Compound & Symmetry & System & Method & Remark & EA [eV] & experimental value \\
\hline
Pb$_3$Sn$_2$S$_3$Se$_2$(1 1 0) slab & I4mm & 11.8-Å-thick slab & GAM & - & 2.9 & - \\
MgCuP & P4/nmm & (001) surface, 6.1 Å film & LAK & - & 2.5 & - \\
PbFCl-type GdOCl(1 0 0) slab & - & 9.7-Å-thick slab & r²SCAN & - & 1.9 & - \\
Mg$_2$Ga$_2$S$_5$ & P$\bar{3}$m1 & 2D sheet, 1L & TASK & - & 3.0 & - \\
Ca$_2$CdAs$_2$(1 1 0) slab & Cmc2$_1$ & 12.4-Å-thick slab & GAM & - & 2.7 & - \\
GaAs(1 0 0) slab & P4$_2$/mnm & 10.4-Å-thick slab & HSE06 & - & 3.8 & GaAs (F-43m): electron affinity 4 eV (single crystal, (100) face, photoemission yield spectroscopy) \\
TiCl$_2$ & C2/m & 2D sheet, 1L & HSE06+D3 & - & 4.2 & - \\
InGaAlAs$_3$(11$\bar{2}$0) slab & P3m1 & 4.1-Å-thick slab & SCAN & - & 3.6 & - \\
ZnTa$_2$O$_6$(1 0 0) slab & Imm2 & 8.4-Å-thick slab & r2SCAN+rVV10 & - & 3.5 & - \\
NiS$_2$ & - & nickel-site platinum ($\mathrm{Pt_{Ni}}$) in a sheet, 1-in-8 replacement & PBEsol & - & 4.5 & - \\
Ba2Se3 & I41md & (110) surface, 10.7 Å film & HISS+SOC & - & 3.1 & - \\
BSe & - & neutral selenium vacancy ($\mathrm{V_{Se}}$) in a sheet, 36-atom supercell & WC & - & 3.9 & - \\
ordered In$_{0.5}$Ga$_{0.5}$P$_{0.75}$As$_{0.25}$(11$\bar{2}$0) slab & P3m1 & 6.0-Å-thick slab & HSE06 & - & 4.2 & - \\
AgBSe$_2$(1 1 0) slab & I$\bar{4}$2d & 8.0-Å-thick slab & r²SCAN & - & 3.6 & - \\
BaPbCl$_4$(1 0 1) slab & P4/mmm & 12.2-Å-thick slab & PBEsol & - & 3.7 & - \\
Li$_2$TlCl$_3$ & - & (010) surface slab, ca. 8 Å thick, in the ordered crystal's own setting, outermost Tl sites occupied by Rb & optB88-vdW & - & 2.0 & - \\
SrHOBr(11$\bar{2}$0) slab & P6$_3$mc & 4.1-Å-thick slab & MS-PBEl & - & 1.5 & - \\
LiAg3Ru2O6 & C2/m & (010) surface, 4.4 Å film & HSE12 & doubtful: this k-mesh is coarse for a metal & 5.1 & - \\
Sb2Se3 & P21/m & (010) surface, 8.0 Å film & LDA & - & 4.2 & Sb2Se3 (Pnma): electron affinity 4.15 eV \\
CsNiI$_3$(10$\bar{1}$0) slab & P6$_3$/mmc & 20.5-Å-thick slab & r²SCAN & not the ground state & 3.7 & - \\
K$_2$SrZn$_2$S$_4$(0 1 0) slab & C2/m & 8.0-Å-thick slab & PBEsol+D3(BJ) & - & 2.2 & - \\
HfSHBr & - & sheet & PBEsol+SOC & doubtful & 4.3 & - \\
Rb$_2$NaNiF$_6$(1 1 0) slab & Fm$\bar{3}$m & 5.9-Å-thick slab & PBEsol & - & 5.0 & - \\
BaLaNO(0 1 0) slab & Pca2$_1$ & 8.6-Å-thick slab & HSE06 & - & 0.8 & - \\
La$_2$OS$_2$ & - & (010) surface slab, film thickness ~8 Å, plane indexed on the ordered lattice & r²SCAN & - & 2.5 & - \\
CsSnF$_2$Br(0 1 0) slab & Cm & 10.7-Å-thick slab & PBEsol & - & 2.5 & - \\
CsSrCl$_3$(1 0 0) slab & P4/mbm & 15.5-Å-thick slab & PBEsol & - & 2.1 & - \\
AlNbO$_4$(0 0 1) slab & P2/c & 9.7-Å-thick slab & PBEsol & - & 4.1 & - \\
ordered GaTe$_{0.5}$Se$_{0.5}$ & C2/m & 2D sheet, N = 3 layers & PBEsol+D3(BJ) & - & 4.0 & - \\
Bi$_3$AsS$_3$(0 1 0) slab & P2$_1$/m & 10.3-Å-thick slab & LDA & - & 4.7 & - \\
Ga$_3$As$_2$Sb(1 1 0) slab & Cmc2$_1$ & 8.1-Å-thick slab & HISS+SOC & - & 3.6 & - \\
La$_2$SnO$_5$(1 0 0) slab & Pbam & 9.8-Å-thick slab & TASK & - & 2.2 & - \\